DFT results

Compound, System, Functional, Remark, Result
the gas-phase silylation Ni(tmeda)Cl2 + SiH2Cl2 → Ni(SiHCl2)(tmeda)Cl + HCl, tmeda: tetramethylethylenediamine, transition-state theory with Eckart tunneling on r2SCAN-D4//ωB97X-D3(BJ) (ωB97X-V for some structures), "not checked against measurements; needs a change of spin, so may be far slower", common logarithm of the limiting high-pressure second-order rate constant in cm³/(molecule·s) at 100 °C via the triplet pathway -30.1; common logarithm of the limiting high-pressure second-order rate constant in cm³/(molecule·s) at 200 °C via the triplet pathway -27.0; common logarithm of the limiting high-pressure second-order rate constant in cm³/(molecule·s) at 300 °C via the triplet pathway -24.9; common logarithm of the limiting high-pressure second-order rate constant in cm³/(molecule·s) at 400 °C via the triplet pathway -23.5
Ir(EtCp)(CO)2 adsorbed on Ir(111) precovered with 5.6 NH per nm², simulation cell of 1.61 nm² in the surface plane, rev-vdW-DF2, "the layer rearranges into a higher form than its reference, and a lower one may exist; an adsorbate's ring lies on the surface, and has nearly left its metal; the layer has a lower arrangement that the search missed; the search may have missed a lower arrangement of the layer", nearest-neighbour distance from adsorbate Ir to surface Ir 2.59 angstrom; shortest adsorbate-to-substrate C–Ir bond distance 1.98 angstrom; maximum C–C bond distance in the adsorbate 1.54 angstrom; longest Ir-C bond length in the adsorbate 2.14 angstrom; longest C-O bond length in the adsorbate 1.20 angstrom